Calculated properties

crystal & symmetry & functional & ΔH$_f$ [eV per atom] \\
\hline
RbSc$_7$Ta$_2$B$_{16}$O$_2$ & #187 & r2SCAN+rVV10 & -1.21 \\